Simulation summary

- Y2Pt9Cu (No. 123): r2SCAN meta-GGA imaginary part of the dielectric constant due to interband transitions at 0.5 eV 89, imaginary part of the dielectric constant due to interband transitions at 0.75 eV 59, imaginary part of the dielectric constant due to interband transitions at 1 eV 40, imaginary part of the dielectric constant due to interband transitions at 1.25 eV 26, imaginary part of the dielectric constant due to interband transitions at 1.5 eV 23, imaginary part of the dielectric constant due to interband transitions at 2 eV 25
- Ti2NiAl (No. 123): r2SCAN meta-GGA imaginary part of the dielectric constant due to interband transitions at 3 eV 18, imaginary part of the dielectric constant due to interband transitions at 5 eV 8.4
- ScCuBi2 (No. 129): r2SCAN meta-GGA imaginary part of the dielectric constant due to interband transitions at 3 eV 14, imaginary part of the dielectric constant due to interband transitions at 5 eV 8.5
- La3Y2Au3 (No. 71): r2SCAN meta-GGA imaginary part of the dielectric constant due to interband transitions at 0.5 eV 67, imaginary part of the dielectric constant due to interband transitions at 0.75 eV 48, imaginary part of the dielectric constant due to interband transitions at 1 eV 37, imaginary part of the dielectric constant due to interband transitions at 1.25 eV 26, imaginary part of the dielectric constant due to interband transitions at 1.5 eV 20, imaginary part of the dielectric constant due to interband transitions at 2 eV 17
- Mg6Ag2Al (No. 71): r2SCAN meta-GGA imaginary part of the dielectric constant due to interband transitions at 0.5 eV 156, imaginary part of the dielectric constant due to interband transitions at 0.75 eV 96, imaginary part of the dielectric constant due to interband transitions at 1 eV 72, imaginary part of the dielectric constant due to interband transitions at 1.25 eV 51, imaginary part of the dielectric constant due to interband transitions at 1.5 eV 33, imaginary part of the dielectric constant due to interband transitions at 2 eV 16
- La6C2O3N (No. 12): r2SCAN meta-GGA imaginary part of the dielectric constant due to interband transitions at 3 eV 2.9, imaginary part of the dielectric constant due to interband transitions at 5 eV 3.8
- La2PtAu2 (No. 12): r2SCAN meta-GGA imaginary part of the dielectric constant due to interband transitions at 0.5 eV 75, imaginary part of the dielectric constant due to interband transitions at 0.75 eV 49, imaginary part of the dielectric constant due to interband transitions at 1 eV 32, imaginary part of the dielectric constant due to interband transitions at 1.25 eV 24, imaginary part of the dielectric constant due to interband transitions at 1.5 eV 17, imaginary part of the dielectric constant due to interband transitions at 2 eV 11
- CaRhPdGe2 (No. 119): r2SCAN meta-GGA imaginary part of the dielectric constant due to interband transitions at 0.5 eV 61, imaginary part of the dielectric constant due to interband transitions at 0.75 eV 42, imaginary part of the dielectric constant due to interband transitions at 1 eV 29, imaginary part of the dielectric constant due to interband transitions at 1.25 eV 20, imaginary part of the dielectric constant due to interband transitions at 1.5 eV 17, imaginary part of the dielectric constant due to interband transitions at 2 eV 12
- La3MgZn2 (No. 123): r2SCAN meta-GGA imaginary part of the dielectric constant due to interband transitions at 3 eV 8.2, imaginary part of the dielectric constant due to interband transitions at 5 eV 6.1
- Ni3S2 (R32): r2SCAN meta-GGA imaginary part of the dielectric constant due to interband transitions at 0.5 eV 30, imaginary part of the dielectric constant due to interband transitions at 0.75 eV 65, imaginary part of the dielectric constant due to interband transitions at 1 eV 56, imaginary part of the dielectric constant due to interband transitions at 1.25 eV 35, imaginary part of the dielectric constant due to interband transitions at 1.5 eV 28, imaginary part of the dielectric constant due to interband transitions at 2 eV 14
- ThCoC2 (No. 38): r2SCAN meta-GGA imaginary part of the dielectric constant due to interband transitions at 3 eV 13, imaginary part of the dielectric constant due to interband transitions at 5 eV 8.1
- ZrTa2AlC2 (No. 194): r2SCAN meta-GGA imaginary part of the dielectric constant due to interband transitions at 0.5 eV 21, imaginary part of the dielectric constant due to interband transitions at 0.75 eV 23, imaginary part of the dielectric constant due to interband transitions at 1 eV 22, imaginary part of the dielectric constant due to interband transitions at 1.25 eV 22, imaginary part of the dielectric constant due to interband transitions at 1.5 eV 26, imaginary part of the dielectric constant due to interband transitions at 2 eV 19
- LaInAl3 (Imma): r2SCAN meta-GGA imaginary part of the dielectric constant due to interband transitions at 0.5 eV 81, imaginary part of the dielectric constant due to interband transitions at 0.75 eV 59, imaginary part of the dielectric constant due to interband transitions at 1 eV 50, imaginary part of the dielectric constant due to interband transitions at 1.25 eV 53, imaginary part of the dielectric constant due to interband transitions at 1.5 eV 47, imaginary part of the dielectric constant due to interband transitions at 2 eV 30
- Sr2Pd4GeP3 (No. 115): r2SCAN meta-GGA imaginary part of the dielectric constant due to interband transitions at 3 eV 3.6, imaginary part of the dielectric constant due to interband transitions at 5 eV 6.7
- colusite Cu13Ge3WS16: r2SCAN meta-GGA imaginary part of the dielectric constant due to interband transitions at 0.5 eV 2.6, imaginary part of the dielectric constant due to interband transitions at 0.75 eV 0.65, imaginary part of the dielectric constant due to interband transitions at 1 eV 0.54, imaginary part of the dielectric constant due to interband transitions at 1.25 eV 2.1, imaginary part of the dielectric constant due to interband transitions at 1.5 eV 3.4, imaginary part of the dielectric constant due to interband transitions at 2 eV 6.5
- Mo3AlB4 (No. 47): r2SCAN meta-GGA imaginary part of the dielectric constant due to interband transitions at 0.5 eV 27, imaginary part of the dielectric constant due to interband transitions at 0.75 eV 21, imaginary part of the dielectric constant due to interband transitions at 1 eV 19, imaginary part of the dielectric constant due to interband transitions at 1.25 eV 24, imaginary part of the dielectric constant due to interband transitions at 1.5 eV 24, imaginary part of the dielectric constant due to interband transitions at 2 eV 27
- Fe5IrSi2 (No. 115): r2SCAN meta-GGA imaginary part of the dielectric constant due to interband transitions at 3 eV 13, imaginary part of the dielectric constant due to interband transitions at 5 eV 8.2
- Au2HfAl (No. 194): r2SCAN meta-GGA imaginary part of the dielectric constant due to interband transitions at 0.5 eV 21, imaginary part of the dielectric constant due to interband transitions at 0.75 eV 13, imaginary part of the dielectric constant due to interband transitions at 1 eV 18, imaginary part of the dielectric constant due to interband transitions at 1.25 eV 25, imaginary part of the dielectric constant due to interband transitions at 1.5 eV 30, imaginary part of the dielectric constant due to interband transitions at 2 eV 17
- cubic NiAs2: r2SCAN meta-GGA imaginary part of the dielectric constant due to interband transitions at 0.5 eV 11, imaginary part of the dielectric constant due to interband transitions at 0.75 eV 25, imaginary part of the dielectric constant due to interband transitions at 1 eV 26, imaginary part of the dielectric constant due to interband transitions at 1.25 eV 31, imaginary part of the dielectric constant due to interband transitions at 1.5 eV 41, imaginary part of the dielectric constant due to interband transitions at 2 eV 38
- Y3Mg3PtCuGa (P-6): r2SCAN meta-GGA imaginary part of the dielectric constant due to interband transitions at 0.5 eV 54, imaginary part of the dielectric constant due to interband transitions at 0.75 eV 52, imaginary part of the dielectric constant due to interband transitions at 1 eV 29, imaginary part of the dielectric constant due to interband transitions at 1.25 eV 25, imaginary part of the dielectric constant due to interband transitions at 1.5 eV 23, imaginary part of the dielectric constant due to interband transitions at 2 eV 21
- PtAgAu2 (No. 123): r2SCAN meta-GGA imaginary part of the dielectric constant due to interband transitions at 0.5 eV 33, imaginary part of the dielectric constant due to interband transitions at 0.75 eV 26, imaginary part of the dielectric constant due to interband transitions at 1 eV 19, imaginary part of the dielectric constant due to interband transitions at 1.25 eV 19, imaginary part of the dielectric constant due to interband transitions at 1.5 eV 18, imaginary part of the dielectric constant due to interband transitions at 2 eV 14
- LaRhAl6 (No. 123): r2SCAN meta-GGA imaginary part of the dielectric constant due to interband transitions at 0.5 eV 57, imaginary part of the dielectric constant due to interband transitions at 0.75 eV 53, imaginary part of the dielectric constant due to interband transitions at 1 eV 36, imaginary part of the dielectric constant due to interband transitions at 1.25 eV 26, imaginary part of the dielectric constant due to interband transitions at 1.5 eV 25, imaginary part of the dielectric constant due to interband transitions at 2 eV 21
- Sc4Ag3Ga (No. 166): r2SCAN meta-GGA imaginary part of the dielectric constant due to interband transitions at 3 eV 8.1, imaginary part of the dielectric constant due to interband transitions at 5 eV 7.3
- BaHgSn (P63/mmc): r2SCAN meta-GGA imaginary part of the dielectric constant due to interband transitions at 0.5 eV 8.0, imaginary part of the dielectric constant due to interband transitions at 0.75 eV 14, imaginary part of the dielectric constant due to interband transitions at 1 eV 27, imaginary part of the dielectric constant due to interband transitions at 1.25 eV 31, imaginary part of the dielectric constant due to interband transitions at 1.5 eV 31, imaginary part of the dielectric constant due to interband transitions at 2 eV 14